Computed values

| compound | symmetry | case | method | longest Ga bond length in the first coordination shell [Å] | change in cell volume [%] |
|---|---|---|---|---|---|
| Al2GaN4Sc | #6 | pressure: 4 GPa | r2SCAN | 1.983 | -2.069 |